Computed values

formula	symmetry	case	functional	remark	result
HfO2	Pca21	N on O's site next to Sr on Hf's site, charge 0, spin 1/2, on the O site with 3 Hf at a mean 2.10 Å, about C1 symmetry	r²SCAN on HSE06 geometries	the electron may be partly the host's own	total spin population on the Hf atoms 0.00 electrons; total spin population on the N atoms 0.73 electrons; total spin population on the O atoms 0.26 electrons; total spin population on the Sr atoms 0.00 electrons
cubic yttrium sesquioxide	Ia-3	Hf_Y, q = 0, S = 1/2, 6-fold coordinated Y site with a mean O–Y distance of 2.28 Å, approximate C1 symmetry	HSE	-	total spin population on the Hf atoms 0.01 electrons; total spin population on the O atoms 0.39 electrons; total spin population on the Y atoms 0.60 electrons